Calculations on MgCN2 in P63/mmc (+1.5% shear strain between [1-100] and [11-20]) with PBEsol (remark: without LO-TO splitting) yield an ω_max(Γ) of 2281 cm⁻¹. With r2SCAN+SOC, we obtain for SnGe in P-6m2 (-1.5% uniaxial strain along [0001]) an electronic DOS in a window of about ±0.2 eV centered on the Fermi energy of 0.027 states/eV per atom, a strain energy of 2.475 meV/atom and an axial stress under uniaxial loading (tensile positive) of -1.847 GPa. With PBEsol, we obtain for Sr₂ScAg₃ in #123 (remark: without LO-TO splitting) an ω_max(Γ) of 165 cm⁻¹. With PBEsol+SOC, we obtain for CoSr₂I₆ in #12 a magnetization M of 0.33 Bohr magnetons per atom. Calculations on Fe₄Al₃ in #139 with PET-OMat-S (machine-learned potential) (remark: without LO-TO splitting) yield an ω_max(Γ) of 368 cm⁻¹. With r2SCAN, we obtain for Ti₂Al₅Ag in #38 a volume per atom of 15.8 Å³/atom. With OFR2, we obtain for HfNb₅Pd₂ in #71 a volume per atom of 17.2 Å³/atom. Calculations on Ca4Mn4Sn3Ge in I4mm (on the lattice of Sr4Mn4Sn3Ge) with HSEsol yield a calculated band-gap energy of 0.00 eV. Calculations on LiGeAs in #166 with rVV10 yield a stiffness matrix element C44 of 30.51 GPa and a polycrystalline Poisson's ratio ν (Hill average) of 0.223. With r2SCAN, we obtain for TaSn2 in I4/mcm a formation energy of 0.04 eV/atom. With GFN1-xTB (tight binding), we obtain for Nb₃WS₈ in #166 a maximum phonon frequency at Γ (simulation cell) of 379.6 cm⁻¹. With r2SCAN, we obtain for La₂CP₃ in #44 (remark: without LO-TO splitting) an ω_max(Γ) of 720 cm⁻¹. With MACE-MPA-0+D3(BJ) (machine-learned potential), we obtain for SrLiBi in #194 a B_0 of 35 GPa. With PET-MAD-S 1.6 (machine-learned potential), we obtain for Ag₂AlGaSe₂Te₂ in #5 (remark: without LO-TO splitting) an ω_max(Γ) of 326 cm⁻¹. With GFN1-xTB (tight binding), we obtain for fluorite-type CoSi₂ (shear strain of +6.75% between the [110] and [001] directions) a frequency of the lowest Γ-point optical mode (negative values denote imaginary frequencies) of 298.8 cm⁻¹. With HISS, we obtain for LuScAu₂O₆ in #10 (+1.5% isotropic strain within the (100) plane) a volume per atom of 13.5 Å³/atom.